DFT results

| formula | symmetry | system | theory | remark | result |
|---|---|---|---|---|---|
| H2 adsorbed on Ir(111) precovered with 2.5 (MeCp) per nm² | - | 1.61 nm² cell | r2SCAN+rVV10//rev-vdW-DF2 | the same calculation in rev-vdW-DF2 missed its lab check on clean surfaces | surface binding energy of the adsorbate, Eb (negative if bound) -0.06 eV |
| HZO | Pc, No. 7 | pair made of a C substitutional on O and a F substitutional on O, polar orthorhombic phase, Hf and Zr in alternate (001) planes, charge -3, on the O site with 2 Hf at 2.12 to 2.24 Å and 2 Zr at 2.15 to 2.26 Å and the O site with 2 Hf at 2.04 to 2.13 Å and 1 Zr at 2.17 Å, atom: C with 2 Hf at 2.10 to 2.11 Å, 2 Zr at 2.11 to 2.13 Å and 3 O at 2.66 to 2.72 Å, part of the defect | HSE06 ΔSCF on r2SCAN geometries | such values missed their lab check | C 1s core-level shift with respect to C_O in the -2 charge state -0.03 eV |
| α-cristobalite SiO₂(101) surface with 4.9 single silanol groups per nm² | - | Cl atom (in C3H7Cl2Si; bonded to Si; accepting an H bond from O; one of 2 alike) of the adsorbed product of the step O-H* + Si(nPr)Cl3 → O-Si(nPr)Cl2* + HCl, 0.61 nm⁻² coverage | HSE06 ΔSCF on r2SCAN+rVV10 geometries | its lab check passed, but had no case like this; the product may have lower forms | EB(Cl 2p3/2) (adsorbate-free surface E_vac = 0, calibrated to one experimental line) 205.76 eV |
| fcc Ir(111)/MnP-type NiSi(010) interface | - | stacking from bottom to top, 13:3 coincidence cell, strain ≤ 2.6%, close-packed rows rotated by 3° from one crystal to the next | LAK + Landauer transport | the same calculation in r2SCAN missed its lab check on sharp joins of pure metals; an idealized interface | specific resistance 1.36 fΩ m²; average reflection probability R for electrons incident from the lower Ir side 78.7 %; mean backscattering probability for electrons from the upper NiSi 28.4 %; Landauer conductance per unit area 0.3928 ×10¹⁵ S/m² |
| amorphous In-Ga-Zn oxide (In:Ga:Zn = 2:1:1) | - | In atom (bonded to 6 O; 2.63 Å from the defect) at interstitial H (charge -1; as a hydroxyl; nearest metals In at 2.4 Å, In at 2.6 Å, Zn at 2.6 Å, In at 2.6 Å and In at 3.3 Å) | r2SCAN meta-GGA | not checked against measurements; a learned potential made the glass; it may ionize in a larger cell; metals trap two of the electrons, and in HSE06 such forms are almost never as stable as charge +1; without the cell's charged background, about 0.2 eV higher per unit of positive charge; with the core hole its sign may differ | In 1s binding energy shift without final-state effects, relative to the In average in the defect-free film 0.20 eV; In 1s binding energy shift in the initial-state approximation, relative to the same atom without the defect 0.25 eV |
| reaction Rh(acac)(cod)* → Rh(acac)* + cod* on Rh(111) precovered with 2.5 CH3 per nm² | - | 1.57 nm² cell, acac: acetylacetonate, cod: 1,5-cyclooctadiene | r2SCAN+rVV10//rev-vdW-DF2 | the same calculation in rev-vdW-DF2 missed its lab check on clean surfaces' barriers; the layer rearranges into a higher form than its reference, and a lower one may exist; the search may have missed a lower arrangement of the layer; DFT didn't follow the whole path; the slab's lower magnetic state isn't used | energy barrier for the surface reaction from the adsorbed initial state 1.70 eV |
| loss of O⁻ from POCl₂ on gas-phase electron attachment to leave neutral PCl₂ | - | - | B2GP-PLYP-D3(BJ)//ωB97X-D3(BJ) | not checked against measurements | reaction threshold energy from thermochemistry at 0 K 3.41 eV |
| TaCoB2 | Pnma | r2SCAN structure, axes b < a < c | LAK | - | ballistic conductance per unit area across the (111) plane 0.248 ×10¹⁵ S/m² |